Calculated properties

## LaNiAu2 intermetallic (space group Cmcm, #63)
DFT-r2SCAN results
states at the Fermi level: 0.51 per eV per atom

## vanadium rhodium silicide (V12Rh3Si) (space group Pmmm, #47)
DFT-r2SCAN results
states at the Fermi level: 0.72 per eV per atom

## AgAu5 intermetallic (space group Cmmm, #65)
DFT-r2SCAN results
states at the Fermi level: 0.26 per eV per atom

## V4Cr3Fe intermetallic (space group P4/mmm, #123)
DFT-r2SCAN results
states at the Fermi level: 0.61 per eV per atom